When tetragonal YRhBN (P4/nmm, #129) is calculated with r²SCAN, the quadrupole coupling size (B) is 1.13 MHz, the highest NQR line (B) is 0.566 MHz, the field gradient Vzz (N) is -1.24 ×10²¹ V/m², the field gradient's asymmetry (N) is 0.00, the quadrupole coupling size (N) is 0.612 MHz and the highest NQR line (N) is 0.459 MHz. We ran r²SCAN+rVV10 on monoclinic TaNiSe₂ (P2₁/c, #14) and found that its quadrupole coupling size (Ta) is 1683 MHz and its highest NQR line (Ta) is 354 MHz. When Ca2RuO4 (I4/mmm) is calculated with r²SCAN, the quadrupole coupling size (Ru) is 17.5 MHz and the highest NQR line (Ru) is 5.26 MHz. When monoclinic Rb₂Ag₂ZrSe₂S₂ (C2, #5) is calculated with r²SCAN+rVV10, the quadrupole coupling size (S) is 9.95 MHz and the highest NQR line (S) is 5.18 MHz. We ran r²SCAN+U on tetragonal K₂CoNpO₆ (I4/mmm, #139) and found that its quadrupole coupling size (Co) is 42.9 MHz and its highest NQR line (Co) is 9.12 MHz. When orthorhombic BaSnOS (Pbcm, #57) is calculated with r²SCAN+rVV10, the quadrupole coupling size (S) is 14.7 MHz and the highest NQR line (S) is 7.34 MHz. We ran r²SCAN+rVV10 on rhombohedral Sr₂PdIn (R3m, #160) and found that its quadrupole coupling size (In) is 266 MHz and its highest NQR line (In) is 44.4 MHz. We ran r²SCAN on tetragonal Ir₃InAl₂ (P4/mmm, #123) and found that its quadrupole coupling size (Al) is 0.417 MHz and its highest NQR line (Al) is 0.125 MHz. When RbPuGeSe4 (P-1) is calculated with r²SCAN+rVV10, the quadrupole coupling size (Ge) is 11.4 MHz and the highest NQR line (Ge) is 1.85 MHz. When orthorhombic CrNiP (Pnma, #62) is calculated with r²SCAN, the quadrupole coupling size (Ni) is 3.19 MHz, the highest NQR line (Ni) is 1.59 MHz, the field gradient Vzz (P) is 1.18 ×10²¹ V/m² and the field gradient's asymmetry (P) is 0.30. When Ti3FeCu2Al3 (P-62m) is calculated with r²SCAN, the quadrupole coupling size (Al) is 4.94 MHz and the highest NQR line (Al) is 1.41 MHz. When tetragonal La₂MgAg₄Ga₃ (P-4m2, #115) is calculated with r²SCAN, the quadrupole coupling size (Mg) is 0.466 MHz and the highest NQR line (Mg) is 0.140 MHz. When orthorhombic TlAtCl₄ (Fddd, #70) is calculated with r²SCAN+rVV10, the quadrupole coupling size (Cl) is 39.6 MHz and the highest NQR line (Cl) is 20.0 MHz. We ran r²SCAN on trigonal ordered Cs₁.₅Rb₀.₅MoO₄ (P-3m1, #164) and found that its quadrupole coupling size (Mo) is 1.57 MHz and its highest NQR line (Mo) is 0.472 MHz. When Rb2Ni2PtS4 (Fmmm) is calculated with r²SCAN, the quadrupole coupling size (Ni) is 50.3 MHz, the highest NQR line (Ni) is 25.7 MHz, the field gradient Vzz (S) is 3.53 ×10²¹ V/m², the field gradient's asymmetry (S) is 0.74, the quadrupole coupling size (S) is 5.93 MHz and the highest NQR line (S) is 3.22 MHz. We ran r²SCAN+U on CaBiCr2O8 (F222) and found that its quadrupole coupling size (Bi) is 11.1 MHz and its highest NQR line (Bi) is 1.81 MHz. We ran r²SCAN+U on rhombohedral BaMn(SeO₄)₂ (R-3, #148) and found that its quadrupole coupling size (Mn) is 6.09 MHz, its highest NQR line (Mn) is 1.83 MHz, its field gradient Vzz (Se) is -0.75 ×10²¹ V/m² and its field gradient's asymmetry (Se) is 0.00. When hexagonal MnNiGe (P6₃/mmc, #194) is calculated with r²SCAN, the quadrupole coupling size (Ni) is 8.94 MHz, the highest NQR line (Ni) is 4.71 MHz, the field gradient Vzz (Ge) is 12.7 ×10²¹ V/m², the field gradient's asymmetry (Ge) is 0.09, the quadrupole coupling size (Ge) is 60.2 MHz and the highest NQR line (Ge) is 10.0 MHz. When orthorhombic K₂ThF₆ (Immm, #71) is calculated with r²SCAN, the quadrupole coupling size (Th) is 1905 MHz and the highest NQR line (Th) is 507 MHz. When rhombohedral MgIn₂Te₄ (magnesium indium telluride) (R-3m, #166) is calculated with r²SCAN+rVV10, the quadrupole coupling size (In) is 171 MHz and the highest NQR line (In) is 28.5 MHz. We ran r²SCAN on orthorhombic Ti₂Ru₃Ge (Cmmm, #65) and found that its quadrupole coupling size (Ge) is 27.0 MHz and its highest NQR line (Ge) is 4.49 MHz. We ran r²SCAN on tetragonal ordered La₃Mg₀.₅Zn₀.₅ (I4/mmm, #139) and found that its quadrupole coupling size (Zn) is 1.62 MHz and its highest NQR line (Zn) is 0.486 MHz. When orthorhombic NbNi₂Zn₂ (Cmmm, #65) is calculated with r²SCAN, the quadrupole coupling size (Ni) is 2.19 MHz, the highest NQR line (Ni) is 1.15 MHz, the field gradient Vzz (Zn) is -1.73 ×10²¹ V/m², the field gradient's asymmetry (Zn) is 0.49, the quadrupole coupling size (Zn) is 5.10 MHz and the highest NQR line (Zn) is 1.47 MHz. When orthorhombic Pt₂TiIn (Pmmn, #59) is calculated with r²SCAN, the quadrupole coupling size (In) is 65.9 MHz and the highest NQR line (In) is 10.9 MHz. We ran r²SCAN on orthorhombic SrLaAgSi₃ (Fmmm, #69) and found that its quadrupole coupling size (La) is 6.93 MHz, its highest NQR line (La) is 1.45 MHz, its field gradient Vzz (Ag) is 9.24 ×10²¹ V/m² and its field gradient's asymmetry (Ag) is 0.27. We ran r²SCAN on hexagonal KCuSe (P6₃/mmc, #194) and found that its quadrupole coupling size (Cu) is 61.8 MHz, its highest NQR line (Cu) is 30.9 MHz, its field gradient Vzz (Se) is -9.04 ×10²¹ V/m² and its field gradient's asymmetry (Se) is 0.00. We ran r²SCAN on tetragonal Sc₂IrAl (P4/mmm, #123) and found that its quadrupole coupling size (Al) is 1.93 MHz and its highest NQR line (Al) is 0.578 MHz. We ran r²SCAN+rVV10 on monoclinic Ba₂LaAl₂P₄ (C2/m, #12) and found that its quadrupole coupling size (La) is 75.0 MHz, its highest NQR line (La) is 16.1 MHz, its field gradient Vzz (Al) is -1.63 ×10²¹ V/m², its field gradient's asymmetry (Al) is 0.17, its quadrupole coupling size (Al) is 5.77 MHz and its highest NQR line (Al) is 1.72 MHz. We ran r²SCAN on orthorhombic LaNiZnGa₂ (Imm2, #44) and found that its quadrupole coupling size (Ni) is 2.71 MHz, its highest NQR line (Ni) is 1.53 MHz, its field gradient Vzz (Zn) is 2.85 ×10²¹ V/m², its field gradient's asymmetry (Zn) is 0.33, its quadrupole coupling size (Zn) is 8.42 MHz and its highest NQR line (Zn) is 2.47 MHz. When Nd2V2O4(SeO3)4·H2O (C2/c) is calculated with r²SCAN, the quadrupole coupling size (H) is 0.282 MHz and the highest NQR line (H) is 0.219 MHz. When tetragonal Ba₂MgIn₃Al₄ (P-4m2, #115) is calculated with r²SCAN, the quadrupole coupling size (Mg) is 6.79 MHz and the highest NQR line (Mg) is 2.04 MHz. When tetragonal ScTi₂Al₂ (P4/mbm, #127) is calculated with r²SCAN, the quadrupole coupling size (Ti) is 30.4 MHz, the highest NQR line (Ti) is 6.48 MHz, the field gradient Vzz (Al) is 1.96 ×10²¹ V/m², the field gradient's asymmetry (Al) is 0.05, the quadrupole coupling size (Al) is 6.95 MHz and the highest NQR line (Al) is 2.08 MHz.